DFT results

Task: estimate the RPBE result for interstitial O at the coincidence interface of Al-terminated θ-CuAl2(001) with O-terminated α-quartz SiO2(0001) (one impurity atom per 1.08 nm², near-coincidence match of 3:5 surface cells, in-plane rotation 15°, misfit accommodated by straining SiO₂ 3.5% and -0.4%) (remark: the same calculation in r2SCAN missed its lab check; an idealized interface, with no sites tried inside the SiO2; the partner has distorted; the conductor would break within itself first; the fracture surfaces are metastable; the bare oxygen-rich face may have a lower form).
Answer: free-surface minus interface segregation energy per solute atom (Rice-Wang, negative = embrittling), with the solute on the CuAl₂ fracture surface 0.24 eV

Q: What does r²SCAN with HSE06 band edges give for a Zn interstitial defect (Znᵢ) in ordered Ga₀.₁₂₅Al₀.₈₇₅N (space group Cm) (alloy with an ordered atomic arrangement) (remark: a charge may not be stable; a lower state may be missing; the host's gap may be too narrow)?
A: The (0/-2) CTL above the VBM is 5.16 eV and the (0/-2) CTL below the CBM is 0.07 eV.